crystal  space group  system  method  remark  result
Ag2Ga2TeSe3  C2  (001) surface, ending in Ag over Te, from the bulk band edges  r2SCAN+rVV10  -  ionisation energy 5.27 eV
monoclinic BaAs2O6  #15  -  r²SCAN  -  E above hull 10 meV atom⁻¹; E_coh 4.66 eV per atom; mass per unit volume 4.96 g/cm³
sarabauite CaSb10O10S6(1 0 -1) surface  -  Sb-terminated, with S beneath, from the bulk band edges  HSE  -  electron affinity 2.90 eV
ZnSe  -  F migration by the interstitial mechanism, zinc-blende, charge -1  CCSD(T) embedded in RPA+  this method missed its lab check  three-dimensional diffusion barrier 1.28 eV
Cu2WO5  C2/m  (100) surface, ending in 2 O over Cu, from the bulk band edges  r²SCAN  -  electron affinity 5.16 eV
trigonal WSeS  #164  F at the S position  r2SCAN+rVV10 with HSE06 band edges  -  ZPL position for electron capture by a center of charge +1 0.76 eV; lattice reorganization energy λ (e⁻ capture, initial q = +1) 0.36 eV; average phonon energy for electron capture in charge state +1 16 meV; lower-bound Huang-Rhys factor for capture of an electron by the defect with charge +1 22.9; classical CC-diagram barrier to nonradiative electron trapping by a defect of charge +1 0.11 eV; Eem (radiative e⁻ capture, initial charge +1) 0.40 eV
β-SiB3(0 1 0) surface  -  terminated by half a layer of Si, with Si beneath, from the bulk band edges  r²SCAN  -  electron affinity 4.10 eV
Sr3(BO3)P  P63/mmc  C on P's site  HSE  -  trap level Et − Ev (2+/+) 0.21 eV; trap depth Ec − Et (2+/+) 2.69 eV; trap level Et − Ev (+/0) 1.06 eV; trap depth Ec − Et (+/0) 1.85 eV; trap level Et − Ev (0/−) 1.83 eV; trap depth Ec − Et (0/−) 1.08 eV